{"compound": "trirutile Ta2VO6", "system": "molybdenum dopant on a tantalum site, substitution level 1/8", "method": "r2SCAN", "remark": "not the ground state", "total spin magnetic moment of the cell [Bohr magnetons]": 11, "maximum spin magnetic moment on a single atom [Bohr magnetons]": 2.094}